With HSE06 hybrid DFT, we obtain for near-interfacial V_O defect with one F atom added, a-ZrO₂ on a-SiO₂ (0.3 Å from interface 1 on the amorphous ZrO₂ side) (remark: one site in one model) a net spin moment (charge state -1) of 0.00 μB, a length of the F atom's shortest bond, to Si (charge state -1) of 1.609 Å and an intrinsic atomic orbital (IAO) charge of the F atom (charge state -1) of -0.51 e.
With r2SCAN+rVV10, we obtain for Pca2₁ Hf₀.₅Zr₀.₅O₂ with 6.25% Sc on cation sites and 3.12% H on anion sites (relaxed lattice parameters and positions (zero stress), one Hf₁₅Zr₁₅Sc₂O₆₂H₂ SQS, no configurational averaging) a density of 7.966 g/cm³ and an effective polar phonon frequency of 319 cm-1.
Calculations on gaseous AsCl2(hmds)⁻ (doublet, anion of: (bis(trimethylsilyl)amino)dichloroarsine) with ωB97X-D3(BJ) yield a Hirshfeld charge on the As atom of 0.24 e, a Hirshfeld charge on each Cl atom of -0.41 e, a Hirshfeld charge on the bis(trimethylsilyl)amido ligand of -0.42 e, a Hirshfeld spin population on the As atom of 0.75, a Hirshfeld spin population on each Cl atom of 0.05 and a Hirshfeld spin population on the bis(trimethylsilyl)amido ligand of 0.16.
Calculations on the product complex for the gas-phase ligand-exchange reaction IrCl₃ + SiH₂Cl₂ → IrHCl₂ + SiHCl₃ (spin multiplicity 3) with ωB97X-D3(BJ) yield a Ir-Cl distance (bond that the reaction breaks) of 2.75 Å, a Ir-Cl Mayer bond order (bond that the reaction breaks) of 0.14, a Si-H distance (bond that the reaction breaks) of 4.50 Å, a Si-H Mayer bond order (bond that the reaction breaks) of 0.00, a Ir-H distance (bond that the reaction forms) of 1.54 Å and a Ir-H Mayer bond order (bond that the reaction forms) of 0.95.
With r2SCAN ΔSCF on HSE06 geometries, we obtain for a Ge atom (bonded to 4 O at 1.74 to 1.76 Å; 5.4 Å into the amorphous GeO2 from the interface) in a stack of GeO₂ layer on the (001) surface of germanium (remark: atoms' shifts narrowly missed their lab check; one small model of the interface; includes this model's interface dipole) a core-level Ge 2p binding-energy shift (relative to the mean line inside the Ge) of 2.28 eV.
Calculations on Ge–O bond scission in Ge(OH)₃-OGe(OH)₃, a molecular model of GeO₂, via acidic hydrolysis with H₃O⁺ in water (6 added explicit waters, c(etchant) = 1 mol/L, along the associative path) with ωB97M-V/SMD//B3LYP-D4 (remark: this method missed its lab check; probably too high, as the hydronium must stay beside the bond) yield a gas-phase electronic part of the Gibbs energy barrier at 25 °C of -59.3 kJ/mol, a continuum solvation part of the Gibbs energy barrier at 25 °C of 29.9 kJ/mol, a zero-point part of the Gibbs energy barrier at 25 °C of 6.9 kJ/mol, a thermal enthalpy part of the Gibbs energy barrier at 25 °C of -5.5 kJ/mol and an entropic (-TΔS) part of the Gibbs energy barrier at 25 °C of 69.7 kJ/mol.
Calculations on a C atom (in C3H9Si; bonded to 3 H and Si; one of 3 alike) of the adsorbed product of the step N-H* + SiMe3(NMe2) → N-SiMe3* + HNMe2 on (10-10)-oriented GaN whose outermost Ga atoms each carry one NH₂ and whose outermost N atoms each carry one H (adsorption density 1.01 nm⁻²) with r2SCAN ΔSCF on r2SCAN+rVV10 geometries (remark: not checked against measurements; the product may have lower forms) yield an initial-state part of the C 1s shift (relative to C bonded to 3 H and Si in gaseous SiMe3(NMe2)) of -0.18 eV.
With PBEsol + Kubo-Greenwood, we obtain for randomly located carbon interstitial defects (C_i) in Ni₂Si (No. 62) (6.2 defects per 100 lattice sites, static lattice, directionally averaged) (remark: not checked against measurements) a residual resistivity of 73.1 μΩ cm and a residual resistivity per defect concentration of 12 μΩ cm per % of sites.
Calculations on interstitial P in ScAl7N8 (Cm) (an ordered alloy, with the pure elements as reservoirs) with HSE06 hybrid DFT (remark: a lower state may be missing; the guest may have taken a host atom's site; an unsure finite-size correction; not checked against measurements) yield a formation energy with Fermi level at valence band top (charge +5) of -4.17 eV.
With ωB97M-V/SMD//B3LYP-D4, we obtain for the second intermediate in the aqueous cleavage of the Si-N bond of Si(NH2)(OH)2-NHSiH3 (a cluster model of silicon nitride) by HF with HCl (3 further explicit waters, etchant at 1 mol/L, its parts already together, associative path; at this point: adduct) a Si-N Wiberg bond order (bond to the leaving group) of 0.47, an intrinsic atomic orbital charge on the central Si of 1.89 e, an intrinsic atomic orbital charge on the leaving N of -0.94 e and a Si-F Wiberg bond order (new bond) of 0.56.
Calculations on In on Sn's site next to In on Sn's site in rutile SnO2 (P42/mnm) (charge 0, spin 1, about Cs symmetry, nucleus: O with 2 Sn at 2.16 to 2.18 Å and 1 In at 2.30 Å, 3.33 Å from the atom with the most spin) with HSE06 hybrid DFT yield a net p spin on the atom (in its PAW sphere) of 0.712 electrons.
Calculations on gaseous TeH(CF3) (name: hydrido(trifluoromethyl)tellurium) with binary-encounter-Bethe (BEB) theory on G0W0 levels//ωB97X-D3(BJ) (remark: not checked against measurements) yield an electron energy at the peak of the ionization cross section of 84 eV.